| Compound | Symmetry | Theory | Result |
|---|---|---|---|
| tetragonal Co2 Ga1 Nb2 | P4/mbm | r2SCAN | interband ε_2 at 0.5 eV 70; interband ε_2 at 0.75 eV 50; interband ε_2 at 1 eV 36; interband ε_2 at 1.25 eV 33; interband ε_2 at 1.5 eV 35; interband ε_2 at 2 eV 35 |
| cubic Al2 C1 Sc6 | Fm-3m | r2SCAN | interband ε_2 at 3 eV 11; interband ε_2 at 5 eV 7.7 |
| Y3RhAg2 | P-3m1 | r2SCAN | interband ε_2 at 0.5 eV 48; interband ε_2 at 0.75 eV 31; interband ε_2 at 1 eV 23; interband ε_2 at 1.25 eV 13; interband ε_2 at 1.5 eV 9.7; interband ε_2 at 2 eV 7.6 |
| TaNbMnRu | P4mm | r2SCAN | interband ε_2 at 3 eV 26; interband ε_2 at 5 eV 17 |
| orthorhombic Co5 Fe1 | Cmmm | r2SCAN | interband ε_2 at 3 eV 16; interband ε_2 at 5 eV 4.4 |
| tetragonal Ba1 Ga1 Pd2 Sn1 | P4/nmm | r2SCAN | interband ε_2 at 0.5 eV 86; interband ε_2 at 0.75 eV 51; interband ε_2 at 1 eV 32; interband ε_2 at 1.25 eV 21; interband ε_2 at 1.5 eV 18; interband ε_2 at 2 eV 11 |
| tetragonal H1 Rh1 V1 | P4/mmm | r2SCAN | interband ε_2 at 3 eV 19; interband ε_2 at 5 eV 7.1 |
| Zr2NbGe6 | C222 | r2SCAN | interband ε_2 at 0.5 eV 43; interband ε_2 at 0.75 eV 32; interband ε_2 at 1 eV 32; interband ε_2 at 1.25 eV 30; interband ε_2 at 1.5 eV 31; interband ε_2 at 2 eV 27 |
| tetragonal Sb2 Sn1 Sr2 | P4/mbm | r2SCAN+rVV10 | interband ε_2 at 0.5 eV 26; interband ε_2 at 0.75 eV 17; interband ε_2 at 1 eV 16; interband ε_2 at 1.25 eV 14; interband ε_2 at 1.5 eV 18; interband ε_2 at 2 eV 14 |
| Ca3Tl | Fm-3m | r2SCAN | interband ε_2 at 3 eV 5.9; interband ε_2 at 5 eV 2.0 |
| monoclinic Ge2 Sc6 Sn1 Te3 | C2/m | r2SCAN | interband ε_2 at 3 eV 12; interband ε_2 at 5 eV 7.2 |
| orthorhombic Mg3 Sn3 Zn1 | Cmmm | r2SCAN | interband ε_2 at 3 eV 9.2; interband ε_2 at 5 eV 3.3 |
| tetragonal La1 Pd4 S2 | P4_2/mnm | r2SCAN | interband ε_2 at 0.5 eV 14; interband ε_2 at 0.75 eV 10; interband ε_2 at 1 eV 9.2; interband ε_2 at 1.25 eV 13; interband ε_2 at 1.5 eV 21; interband ε_2 at 2 eV 20 |
| tetragonal La4 N5 Zr1 | I4 | r2SCAN | interband ε_2 at 0.5 eV 12; interband ε_2 at 0.75 eV 2.9; interband ε_2 at 1 eV 2.4; interband ε_2 at 1.25 eV 1.1; interband ε_2 at 1.5 eV 1.1; interband ε_2 at 2 eV 2.2 |
| monoclinic Au6 Ge2 Sb1 | C2/m | r2SCAN | interband ε_2 at 3 eV 7.2; interband ε_2 at 5 eV 5.0 |
| orthorhombic Al1 Ir1 Sr1 | Pbcm | r2SCAN | interband ε_2 at 0.5 eV 57; interband ε_2 at 0.75 eV 28; interband ε_2 at 1 eV 20; interband ε_2 at 1.25 eV 19; interband ε_2 at 1.5 eV 17; interband ε_2 at 2 eV 19 |